First-principles data

Task: estimate the GGA-PBE result for Cr3Re2B [P4132].
Answer: maximum spin magnetic moment on a single atom 0.000 Bohr magnetons

Task: estimate the LDA result for B2 HfCo [Pm-3m] (remark: not the ground state; doubtful).
Answer: net magnetic moment μ 0.00 μ_B/atom

Task: estimate the SevenNet-0 (machine-learned potential) result for Li2F [P-3m1] (on the lattice of Ag2F).
Answer: elastic stiffness coefficient c11 29.64 GPa, elastic stiffness coefficient c12 10.53 GPa, elastic stiffness coefficient c13 2.95 GPa, elastic stiffness coefficient c33 -8.22 GPa and elastic stiffness coefficient c44 2.32 GPa

Q: What does MACE-MPA-0 (machine-learned potential) give for La2MgMoO6 [R-3]?
A: The average volume per atom is 13.0 Å3/atom.

Q: What does GGA-PBEsol give for Ag2MnSnS4 [I-42m] (biaxial ε_∥ = +2%, (001) plane)?
A: The a is 5.674 angstrom, the lattice constant c is 11.31 angstrom, the ρ_calc is 4.720 g/cm^3, the average distance from each atom to its closest neighbor is 2.420 angstrom, the d_min(Ag–first shell) is 2.495 angstrom and the first-shell Ag bond distance (max.) is 2.495 angstrom.
When unstrained Ag2MnSnS4 (orthorhombic) is measured, the density is 4.55 g/cm³ (calculated from X-ray cell).

Q: What does PET-OMat-S (machine-learned potential) give for SnSi4Ge5 [I-4] (+1% uniaxial strain along [100])?
A: The strain energy is 0.652 meV atom⁻¹ and the uniaxial stress (tension positive) is 0.930 GPa.

Q: What does EAM (force field) give for Fe6CoNi [Amm2]?
A: The average volume per atom is 11.6 Å3/atom.

Task: estimate the PET-OMat-S (machine-learned potential) result for an ultrathin sheet of Ge2SeS.
Answer: formation enthalpy -0.22 eV atom⁻¹